First-principles data

SiGeCO6 (P2) by MACE-MPA-0+D3(BJ) (machine-learned potential) => highest Γ-point phonon frequency of the simulation cell 1205 cm^-1
AlSc3N4 (#221) by SevenNet-0 (machine-learned potential) => highest Γ-point phonon frequency of the simulation cell 518.3 cm^-1, mixing enthalpy with respect to Fm-3m ScN and Fm-3m AlN 87.56 meV per atom
B2CS, two-dimensional crystal by SevenNet-l3i5 (machine-learned potential) => highest Γ-point phonon frequency of the simulation cell 816.5 cm^-1
Cs2LiAgCl4 (P4mm) by SevenNet-0 (machine-learned potential) => highest Γ-point phonon frequency of the simulation cell 341.5 cm^-1
Pb2GeSi3C3Sn3 (#8) by SevenNet-0 (machine-learned potential) => highest Γ-point phonon frequency of the simulation cell 808.2 cm^-1
HfLiKN2 (#115) by PET-OMat-S (machine-learned potential) => highest Γ-point phonon frequency of the simulation cell 748.7 cm^-1
CuCr3C (#221) by MACE-MPA-0 (machine-learned potential) => highest Γ-point phonon frequency of the simulation cell 727.0 cm^-1
RuSe2 (Pa-3) by DFT (PBE) => highest Γ-point phonon frequency of the simulation cell 267.5 cm^-1
Cd2HfSiO6 (Cm) by DFT (PBEsol) => highest Γ-point phonon frequency of the simulation cell 813.9 cm^-1
alpha-quartz-type GaAsO4 (P3121) by MACE-MPA-0 (machine-learned potential) => highest Γ-point phonon frequency of the simulation cell 904.2 cm^-1
WCaPbBaO6 (#82) by MACE-MPA-0 (machine-learned potential) => highest Γ-point phonon frequency of the simulation cell 768.2 cm^-1
Li4Zn2SiGeO8 (Pm) by rigid-ion Morse (force field) => highest Γ-point phonon frequency of the simulation cell 872.3 cm^-1
AlLaO3 (#74) by MACE-MPA-0 (machine-learned potential) => highest Γ-point phonon frequency of the simulation cell 715.9 cm^-1
Nb4C3N (#221) by MACE-MPA-0 (machine-learned potential) => highest Γ-point phonon frequency of the simulation cell 544.8 cm^-1
CuAgLa2Se4 (#28) by SevenNet-0 (machine-learned potential) => highest Γ-point phonon frequency of the simulation cell 191.8 cm^-1
W3Te4S2, two-dimensional crystal by Stillinger-Weber (force field) => highest Γ-point phonon frequency of the simulation cell 455.1 cm^-1
cubic CdSe (#216) by r2SCAN meta-GGA => highest Γ-point phonon frequency of the simulation cell 180.3 cm^-1
Ga7AlPt4 (#215) by DFT (PBEsol) => highest Γ-point phonon frequency of the simulation cell 274.2 cm^-1, mixing enthalpy with respect to Fm-3m PtGa2 and Fm-3m PtAl2 -3.363 meV per atom
3C-SiC (F-43m) by DFT-LDA => highest Γ-point phonon frequency of the simulation cell 830.5 cm^-1
Mg2SeS (#123) by DFT (PBE) => highest Γ-point phonon frequency of the simulation cell 251.1 cm^-1, mixing enthalpy with respect to Fm-3m MgS and Fm-3m MgSe 22.46 meV per atom
GeSn5N8 (Pm) by PET-OMAD-S (machine-learned potential) => highest Γ-point phonon frequency of the simulation cell 802.2 cm^-1
Al3In3P3SbAs2 (#6) by GFN1-xTB (tight binding) => highest Γ-point phonon frequency of the simulation cell 411.9 cm^-1
HgPdCs2I5Cl (#42) by DFT (PBE) => highest Γ-point phonon frequency of the simulation cell 258.8 cm^-1
PbSn3S4 (#221) by DFT (PBEsol) => highest Γ-point phonon frequency of the simulation cell 154.8 cm^-1